Calculated properties

r²SCAN+rVV10 predicts that the reaction Sc* + Hhfac(g) → Sc(hfac)* + H* (on O) at a top Sc atom (originally bonded to 5 O) on clean Sc2O3(111) surface of the bixbyite phase (surface unit cell of 1.67 nm²) (remark: not checked against measurements; a state may be metastable) has a ΔE_rxn for the ligand-uptake step of -2.84 eV.
ωB97M-V//r²SCAN+rVV10 gives the reaction Zr(NMe2)* + F* + HNMe2(g) → Zr(NMe2)2* + HF(g) at the added Zr atom (originally bonded to 6 F) on β-phase ZrF4(100) with a single added ZrF4 unit (surface unit cell of 1.54 nm²) (remark: not checked against measurements; a state may be metastable) a ΔE_rxn for the ligand-uptake step of 1.04 eV.
RPBE//r²SCAN+rVV10 gives the reaction Cu* + Hacac(g) → Cu(acac)* + H* (on O) at a top Cu atom (originally bonded to 3 O) on bare CuO(111) surface (surface unit cell of 1.39 nm²) (remark: not checked against measurements; its electronic state is in doubt; r2SCAN+rVV10 distorts this crystal's cell) a ΔE_rxn for the ligand-uptake step of -0.06 eV.
HSE06-D3(BJ)//r²SCAN+rVV10 predicts that the reaction Zn* + NH3(g) → Zn(NH3)* at a top Zn atom (originally bonded to 5 F) on ZnF2 surface with (110) orientation (surface unit cell of 1.65 nm²) (remark: not checked against measurements) has a ΔE_rxn for the ligand-uptake step of -1.52 eV.
rev-vdW-DF2//r²SCAN+rVV10 predicts that the reaction Sn* + F* + HCl(g) → SnCl* + HF(g) at a top Sn atom (originally bonded to 6 F) on SnF4 surface with (001) orientation (surface unit cell of 1.65 nm²) (remark: not checked against measurements) has a ΔE_rxn for the ligand-uptake step of -0.33 eV.
RPBE//r²SCAN+rVV10 predicts that the reaction Zr* + Hacac(g) → Zr(acac)* + H* (on O) at a top Zr atom (originally bonded to 6 O) on ZrO2(-111) (monoclinic phase, bare surface) (surface unit cell of 1.33 nm²) (remark: not checked against measurements) has a ΔE_rxn for the ligand-uptake step of -0.78 eV.
RPBE//r²SCAN+rVV10 predicts that the reaction Zr(hfac)* + Hhfac(g) → Zr(hfac)2* + H* (on O) at a top Zr atom (originally bonded to 6 O) on bare monoclinic ZrO2(-111) (1.33 nm² cell) (remark: not checked against measurements; a state may be metastable) has a ΔE_rxn for the ligand-uptake step of -0.16 eV.
ωB97M-V//r²SCAN+rVV10 gives the reaction AlI2* + F* + SiI4(g) → AlI3* + SiFI3(g) at a top Al atom (originally bonded to 5 F) on α-AlF3(01-12), five-coordinated site (surface unit cell of 1.92 nm²) (remark: not checked against measurements; a state may be metastable) a ΔE_rxn for the ligand-uptake step of 1.10 eV.
rev-vdW-DF2//r²SCAN+rVV10 predicts that the reaction Hf(acac)3* + Cl* + Hacac(g) → Hf(acac)4* + HCl(g) at a top Hf atom (originally bonded to 4 O and 3 Cl) on chlorinated m-HfO2(-111) with 9.2 Cl/nm² (surface unit cell of 1.31 nm²) (remark: not checked against measurements; a state may be metastable; crowded by its periodic images; includes the strain of a crowded layer; may include a rearrangement of the surface) has a ΔE_rxn for the ligand-uptake step of 0.21 eV.
rev-vdW-DF2//r²SCAN+rVV10 predicts that the reaction Ti(acac)* + F* + Sn(acac)2(g) → Ti(acac)2* + SnF(acac)(g) at a top Ti atom (originally bonded to 4 O and 2 F) on fluorinated anatase TiO2(101) surface bearing 10.3 F per nm² (surface unit cell of 1.16 nm²) (remark: not checked against measurements; crowded by its periodic images) has a ΔE_rxn for the ligand-uptake step of 0.07 eV.
HSE06-D3(BJ)//r²SCAN+rVV10 gives the reaction Y(acac)2* + F* + Hacac(g) → Y(acac)3* + HF(g) at a top Y atom (originally bonded to 8 F) on YF3(010) (1.66 nm² cell) (remark: not checked against measurements; a state may be metastable) a ΔE_rxn for the ligand-uptake step of 0.48 eV.
HSE06-D3(BJ)//r²SCAN+rVV10 predicts that the reaction Sc(Me2amd)* + F* + H(Me2amd)(g) → Sc(Me2amd)2* + HF(g) (Me2amd = N,N'-dimethylacetamidinate) at a top Sc atom (originally bonded to 5 F) on five-coordinate site of ScF3(100) (surface unit cell of 1.62 nm²) (remark: not checked against measurements; a state may be metastable; crowded by its periodic images) has a ΔE_rxn for the ligand-uptake step of 1.44 eV.
RPBE//r²SCAN+rVV10 gives the reaction Ir(acac)* + Hacac(g) → Ir(acac)2* + 0.5 H2(g) at the added Ir atom (originally bonded to 3 Ir) on Ir(111) with an adatom (surface unit cell of 1.59 nm²) (remark: not checked against measurements) a ΔE_rxn for the ligand-uptake step of 1.67 eV.
HSE06-D3(BJ)//r²SCAN+rVV10 predicts that the reaction Si* + F* + Hacac(g) → Si(acac)* + HF(g) at a top Si atom (originally bonded to 3 O and 1 F) on α-cristobalite SiO2(101) with an F coverage of 4.9 nm⁻² (surface unit cell of 1.63 nm²) (remark: not checked against measurements) has a ΔE_rxn for the ligand-uptake step of 0.40 eV.
ωB97M-V//r²SCAN+rVV10 gives the reaction Y* + Hacnac(g) → Y(acnac)* + H* (on O) (acnac = 4-iminopent-2-en-2-olate) at a top Y atom (originally bonded to 5 O) on clean Y2O3(111) surface of the bixbyite phase (surface unit cell of 1.94 nm²) (remark: not checked against measurements; a state may be metastable) a ΔE_rxn for the ligand-uptake step of -2.59 eV.
r²SCAN+rVV10 gives the reaction Al(CF3COO)2* + CF3COOH(g) → Al(CF3COO)3* + H* (on O) at a top Al atom (originally bonded to 3 O) on a-Al2O3 surface, no adsorbates (surface unit cell of 1.11 nm²) (remark: not checked against measurements; crowded by its periodic images; one patch of a glass that a learned potential made) a ΔE_rxn for the ligand-uptake step of -1.92 eV.